formula; symmetry; system; measured; theory; result
rhombohedral As2 B1 Ga1; #160; under biaxial strain of +1.6% in the (0001) plane; -; r2SCAN; ε_⊥ (normal to the (0001) plane) -0.524 %
rock-salt SrS; #225; under biaxial strain of -1.5% in the (001) plane; unstrained SrS (NaCl type, Fm-3m): smallest direct gap = 4.83 eV (single crystal, 2 K, direct gap at X point); GW (G0W0@PBE); calculated direct band gap 4.302 eV
tetragonal ordered Cd0.5Zn0.5S; #115; under 2 GPa pressure; -; Stillinger-Weber (force field); volume per atom 21.6 Å^3/atom
zinc-blende Si0.5Ge0.5; #216; -; -; GFN1-xTB (tight binding); calculated direct band gap 1.857 eV
Al3NAs2; I-4m2; -; -; PET-OMAD-S (machine-learned potential); "average lattice thermal conductivity at 300 K 15.39 W/m-K; 300 K lattice thermal conductivity (LTC) transverse to the c axis 17.50 W/m-K; mean phonon thermal conductivity κ_ph at 300 K, excluding phonon-isotope scattering 15.39 W/m-K"
rock-salt PbTe; Fm-3m; at 1 GPa; PbTe (rocksalt, Fm-3m) at ambient pressure: smallest direct gap = 0.32 eV (300 K, direct); HSE06; calculated direct band gap 1.042 eV
trigonal C2 Hf1 Si1; #156; uniaxially strained by -1.6% along [1-100]; -; SevenNet-0 (machine-learned potential); volume per atom 12.8 Å^3/atom
fluorite-type PtAl2; Fm-3m; at 1.5 GPa; -; r2SCAN; "N(E) within ~0.2 eV of E_F 0.373 states/eV per atom; ⟨v_F⟩ 10.40 10⁵ m/s; isotropically averaged Drude plasma energy 8.186 eV; mean ρ_0 × λ over crystal directions 8.170 10⁻¹⁶ Ω m²"